## rhombohedral MgBe12C5N2 in R-3m, H interstitial (H(i))
r2SCAN+rVV10, against HSE06's band edges results
donor CTL below the CB minimum: 0.83 eV
acceptor ionization energy ΔE_A from the valence band edge: 1.25 eV
energy separation between the deepest defect level and the nearest band edge: 0.83 eV
ΔE_form(H_i, q = +1) at the VBM: 2.11 eV

## monoclinic Sr2Th3Hf5N10 in C2/m
PBEsol results
bulk elastic modulus: 203 GPa

## GaMoO3 in R-3
r2SCAN+U results
saturation magnetisation μ_0M_s: 0.00 T
min(E_non-FM) − E_FM: -314 meV per magnetic atom

## (201)-oriented Rh2O3(II)-type Al2O3 surface
r2SCAN results
surface formation energy: 1.70 J/m²
measured: Al2O3 (phase not stated): mean surface energy = 0.905 J/m² (face)

## tetragonal Co4NbTe4 in I4/m
a learned potential, on slabs that it relaxed and DFT didn't results
Wulff-averaged surface energy from slabs optimized by a machine learning interatomic potential without DFT relaxation: 0.51 J/m²
Wulff area fraction of the main facet family from slabs relaxed with a machine-learning potential but not with DFT: 69 %
flatness of the equilibrium crystal shape from slabs relaxed with a machine-learning potential rather than DFT: 1
elongation of the equilibrium crystal shape from slabs relaxed with a machine-learned potential rather than DFT: 2.36
sphericity of the equilibrium crystal shape from slabs relaxed with a machine-learning potential rather than DFT: 0.82

## tetragonal Ta2NbC3 in I4/mmm
r2SCAN results
net magnetic moment μ: 0.00 μ_B/atom

## (100)-oriented monoclinic In2(CN2)3 surface in C2/m
r2SCAN+rVV10 results
surface formation energy: 0.56 J/m²

## tetragonal MnFe3N4 in P4mm
r2SCAN results
formation energy from the elements: -0.07 eV atom⁻¹